compound  symmetry  system  functional  remark  result
SrMnSn  P4/nmm  neutral vacant Sn site (Va_{Sn}), 24 atoms/cell  r2SCANh  -  theoretical gap between filled and empty levels 0.000 eV; largest spin moment on one atom 4.591 μB
B5N4P(1 0 0) slab  I-4  slab thickness = 9.0 Å  HSE  -  electron affinity 3.3 eV
V7Cr  I4/mmm  Ni substituting for Cr (Ni_{Cr}), substitution level 1/4  GGA-PBEsol  -  substitution energy -0.6 eV
In8SeS3  Cm  -  GGA-PBEsol  -  density 6.202 g/cm³; mean distance to the nearest neighbour 2.760 Å; lattice constant a 7.883 Å; lattice constant b 11.80 Å; lattice constant c 6.597 Å; β of the conventional cell 107.4 °
LiZrRhSn  F-43m  neutral antisite Li on the Zr sublattice (Li_{Zr}), 32-atom supercell, elemental reference states  SOGGA11  doubtful: it includes the strain energy of another functional's geometry  formation energy 1.7 eV
LaYAg2(1 1 0) slab  Fm-3m  slab thickness = 5.2 Å  DFT-LDA  doubtful: it includes the strain energy of another functional's geometry  surface energy 1.0 J/m2
MgLa7  Fm-3m  neutral La vacancy (next to 10 La and 2 Mg), 32-atom cell, Mg-rich  r2SCAN+SOC  -  formation energy 1.6 eV
Sr4RuFe3O12  P4/mmm  -  optPBE-vdW  -  largest spin moment on one atom 3.262 μB
Hf6InAl  P4/mmm  neutral vacant Hf site (Va_{Hf}) (next to 8 Hf and 4 In), 32 atoms/cell  r²SCAN  -  mean outward shift of the defect site's first shell of neighbours -0.026 Å; largest shift of a host atom 0.040 Å
In4AlAs3Sb2(0 1 0) slab  Cm  slab thickness = 8.7 Å  r²SCAN  -  electron affinity 3.8 eV
Ag7Cu2(0 0 1) slab  P-1  slab thickness = 12.0 Å  GGA-PBEsol  -  surface energy 1.3 J/m2
CaRhSn2(0 0 1) slab  Cmcm  slab thickness = 14.9 Å  r²SCAN  -  work function 4.1 eV
InClBr2  P1  atomically thin sheet, thickness of 2 layers  mTASK  -  electron affinity 3.4 eV
Sc5Sb4Bi  Immm  -  r²SCAN  -  lattice constant a 4.176 Å; lattice constant b 5.908 Å; lattice constant c 20.90 Å
Sc2PdAg  P4/mmm  neutral antisite Sc on the Ag sublattice (Sc_{Ag}), 32 atoms/cell  r²SCAN  doubtful: the average over energy may be far from the value at the Fermi level itself, and can even change the other way  density of states within about 0.4 eV of the Fermi level 0.786 states/eV per atom
Hf4GeC2Bi  P-6m2  -  GGA-PBEsol  -  density of states within about 0.4 eV of the Fermi level 0.400 states/eV per atom